{"compound": "cyclo[C(C)CCHCHCHCH] adsorbed on Mo(110) precovered with 10.7 O per nm²", "system": "1.12 nm² cell", "method": "rev-vdW-DF2", "remark": "this method missed its lab check on clean surfaces; the layer has a lower arrangement that the search missed", "formation energy referenced to gas-phase CH4 and H2 [eV]": 7.32, "ΔE_ads relative to the clean surface (positive = weaker adsorption) [eV]": 1.31}